DFT results

optB86b-vdW run on PdPtHfS6 [P312] finished: mass density = 5.99 g/cm^3, formation energy ΔE_cp relative to the most competing phases = 109 meV/atom
DFT (PBEsol) run on Pr2ScRhO6 [P21/c] finished: mass density = 7.02 g/cm^3
DFT (r2SCAN) run on PbHf(BO3)2 [R-3] finished: mass density = 6.80 g/cm^3, formation energy ΔE_cp relative to the most competing phases = -4 meV/atom, atomization energy per atom = 6.59 eV/atom
r2SCAN+rVV10 run on Na3IrF6 [R-3] finished: mass density = 4.77 g/cm^3, formation energy ΔE_cp relative to the most competing phases = 22 meV/atom, atomization energy per atom = 4.10 eV/atom
vdW-DF-cx run on SnTe [Pnma] finished: mass density = 6.66 g/cm^3, formation energy ΔE_cp relative to the most competing phases = 21 meV/atom, DOS at E_F = 0.03 per eV per atom [measured: SnTe (cubic, Fm-3m): density = 6.45 g/cm³]
DFT (PBEsol) run on TcIr3PtBe3 [P4mm] finished: mass density = 16.05 g/cm^3, DOS at E_F = 0.39 per eV per atom
DFT (r2SCAN) run on Li2YReO6 [R3] finished: mass density = 5.72 g/cm^3, formation energy ΔE_cp relative to the most competing phases = 60 meV/atom, atomization energy per atom = 5.64 eV/atom
r2SCAN+rVV10 run on CdInAlTe4 [I-4] finished: mass density = 5.40 g/cm^3, formation energy ΔE_cp relative to the most competing phases = -3 meV/atom, atomization energy per atom = 3.05 eV/atom
r2SCAN+rVV10 run on SbI3Br2Cl6 [P-1] finished: mass density = 3.70 g/cm^3, formation energy ΔE_cp relative to the most competing phases = -3 meV/atom, atomization energy per atom = 2.03 eV/atom
DFT (r2SCAN) run on CaNiSi2 [Cmcm] finished: mass density = 3.86 g/cm^3, formation energy ΔE_cp relative to the most competing phases = -12 meV/atom, atomization energy per atom = 4.63 eV/atom, DOS at E_F = 0.39 per eV per atom
DFT (r2SCAN) run on SrRu2Si2 [I4/mmm] finished: mass density = 6.26 g/cm^3, formation energy ΔE_cp relative to the most competing phases = 23 meV/atom, atomization energy per atom = 5.48 eV/atom, DOS at E_F = 0.36 per eV per atom
DFT (r2SCAN) run on LaTiNbO6 [Cm] finished: mass density = 4.99 g/cm^3, formation energy ΔE_cp relative to the most competing phases = 21 meV/atom, atomization energy per atom = 6.94 eV/atom
DFT (r2SCAN) run on Sc4Sn2Ge [I-42d] finished: mass density = 5.13 g/cm^3, formation energy ΔE_cp relative to the most competing phases = 30 meV/atom, atomization energy per atom = 4.56 eV/atom, DOS at E_F = 0.18 per eV per atom
r2SCAN+rVV10 run on TaMoSe4 [R3m] finished: mass density = 7.67 g/cm^3, formation energy ΔE_cp relative to the most competing phases = 14 meV/atom, atomization energy per atom = 5.03 eV/atom, DOS at E_F = 0.26 per eV per atom
r2SCAN+rVV10 run on K2AuBi [Cmcm] finished: mass density = 5.87 g/cm^3, formation energy ΔE_cp relative to the most competing phases = -36 meV/atom, atomization energy per atom = 2.54 eV/atom
DFT (r2SCAN) run on OsPS [P21/c] finished: mass density = 9.23 g/cm^3, atomization energy per atom = 5.39 eV/atom [measured: density = 9.24 g/cm³ (arsenopyrite type, 298 K, X-ray density)]